First-principles data

crystal; symmetry; system; method; remark; result
a-InGaZnO4 at a low density of 4.75 g/cm³; -; "In atom (bonded to 5 O; to 6 O without the defect; 2.62 Å from the defect) at an O vacancy holding one H (charge -1; as H on metal; the missing O was bonded to 2 In, 1 Ga and 1 Zn; nearest metals Ga at 1.7 Å, Zn at 2.6 Å, In at 2.6 Å, In at 3.0 Å and Zn at 3.4 Å)"; r2SCAN; "not checked against measurements; a learned potential made the glass; it may ionize in a larger cell; metals trap two of the electrons, and in HSE06 such forms are almost never as stable as charge +1; includes a lasting rearrangement of the glass; without the cell's charged background, about 0.2 eV higher per unit of positive charge; with the core hole its sign may differ"; "initial-state indium 1s core-electron binding energy minus its mean value in the film without defects -0.01 eV; initial-state In 1s core-level binding energy shift relative to the same atom in the defect-free structure 0.23 eV"
monoclinic ZrO2; P21/c, monoclinic; interstitial zirconium, energetically preferred configuration in each charge state; DD-r²SCAN; "a doubtful state; not checked against measurements"; "lowest principal value of the elastic dipole tensor for q = +4, EF = E_VBM (positive = expansive) 13.3 eV; intermediate principal value of the elastic dipole tensor (positive = expansive) for charge state +4, Fermi level at the VBM 28.3 eV; P1 in the +4 charge state for EF = Ev (elastic dipole principal values ordered P1 ≥ P2 ≥ P3, positive for dilatation of the crystal) 33.3 eV"
amorphous Si3N4 film surface with NH2 and NH site densities of 4.3 and 4.3 nm⁻², respectively; -; "reaction [C2H3O2]* + Ru(EtCp)2 → EtCp* + [C2H3O2]Ru(EtCp) (Ru(EtCp)2 = bis(ethylcyclopentadienyl)ruthenium) at a full inhibitor layer of acetic acid (bound by AcOH + NH2* → C2H3O2* + NH3; 4.3 per nm²), less one molecule per cell,, 1.16 nm² of surface per supercell"; ωB97M-V//r²SCAN+rVV10; "not checked against measurements; from a constrained structure, not a true saddle; its edge-sharing tetrahedra may be unusually reactive; one patch of a glass that a learned potential made; the slab has a lower form"; "transition-state energy referenced to the reactants at infinite separation 4.45 eV; activation barrier relative to the adsorbed state 5.58 eV"
HfO2 with the monoclinic P21/c crystal structure; -; εxx = εyy = +1% referred to the polar phase's (011) plane, this phase's own lowest-energy orientation; LDA; not checked against measurements; "minimum pseudocubic lattice parameter 4.917 Å; bpc (apc ≤ bpc ≤ cpc) 5.184 Å; maximum pseudocubic lattice parameter 5.234 Å"
monoclinic Ga2O3; -; manganese dopant on a gallium site, 6-fold O-coordinated Ga site, mean distance 2.00 Å, total magnetic moment 3 μB for q = +1 and 4 μB for q = 0; r2SCAN; "the host also self-traps holes; such energies were too low in their lab check"; vertical transition energy for radiative hole capture, initial charge state 0 0.72 eV
interstitial H2 in amorphous Ga-Zn-O (Ga:Zn = 1:2); -; -; DD-PBE0; "a learned potential made the glass; not checked against measurements"; "H2 dissociation barrier standard deviation (lowest single hop to M–H + OH, over sites next to voids, defect charge 0) 0.20 eV; spread (1σ) over sites adjacent to voids in the lowest barrier for an elementary H2 diffusion step at charge 0 0.32 eV"
fluorine-functionalized amorphous SiO2 at a coverage of 4.1 F/nm²; -; reaction Mo(CO)6 → Mo(CO)5* + CO, at a gas pressure of 10 Pa, in a 1.45 nm² simulation cell; transition-state theory on rev-vdW-DF2//r²SCAN+rVV10; "this method missed its lab check on sticking probabilities; one patch of a glass that a learned potential made; the saddle may be that of another motion; the slab has a lower form"; "Arrhenius activation energy of the surface reaction starting from the adsorbed state at 250 °C 1.59 eV; log10(k/s⁻¹) from the adsorbed state at 250 °C -0.9; log10 of the reverse rate constant in s⁻¹ at 250 °C 10.9; decadic logarithm of the reaction probability per incident molecule at 250 °C -14.3"
bare TiN(100); -; hydridodimethylaluminium adsorbed, 1.16 nm² cell; RPBE//r²SCAN+rVV10; not checked against measurements; adsorption energy of the intact molecule, negative when bound -1.17 eV